Computed values

| Compound | System | Theory | Remark | Result |
|---|---|---|---|---|
| second transition state for hydrolysis of the Si–N bond in the SiCN cluster model SiF$_3$-NHCH$_3$ in water | 3 further explicit waters, in pure water, associative path; at this point: H transfer | B3LYP-D4/C-PCM | a structure keeps a stray imaginary mode | Si-N distance (bond to the leaving group) 1.736 Å; magnitude of the imaginary frequency 346 cm-1 |
| β-ZrF$_4$(100) with one extra ZrF$_4$ unit | reaction Zr* + 4 F* + CO(g) → ZrF4(CO)(g) at the added Zr atom (originally bonded to 6 F), 1.54 nm² cell | ωB97M-V//r2SCAN+rVV10 | not checked against measurements | overall reaction energy per atom removed 1.75 eV |
| bare (10$\bar{1}$0) surface of AlN | ordered monolayer of the carboxylic acid C7HF5O2 (R-COOH → RCOO* + H*, R = pentafluorophenyl, H* on a surface anion) | optB88-vdW on rev-vdW-DF2 geometries | not checked against measurements; a small difference, which magnifies errors | reaction energy per added molecule (on going from 2.59 to 3.24 per nm², negative if favourable) -5.9 eV; reaction energy per added molecule (on going from 3.24 to 4.32 per nm², negative if favourable) -3.3 eV |
| the aqueous cleavage of the Si-Si bond of SiH2(OH)-Si(SiH3)2GeH3 (a cluster model of SiGe) by HF2⁻ | 3 further explicit waters, etchant at 1 mol/L, associative path | ωB97M-V/SMD//B3LYP-D4 | this method missed its lab check; rough, as its top isn't a saddle | Gibbs energy barrier at 25 °C (largest rise from the reactants or any minimum reached first) 54.4 kJ/mol; log10 of the Eyring rate per bond in s⁻¹ (25 °C, 1 mol/L of etchant) 3.3; log10 of the second-order Eyring rate constant per bond in L mol⁻¹ s⁻¹ (25 °C, dilute limit) 3.3 |